[DFT (r2SCAN)] Cs4Na3LiSe4 (I-42m): formation energy from the elements = -1.33 eV atom⁻¹
[EV93] SnGe2Br6 (C2/m, monoclinic): electron effective mass = 0.47 mₑ